Task: estimate the DFT (r2SCAN) result for SrCaAsCl (space group R3m).
Answer: volume 29.1 Å³ per atom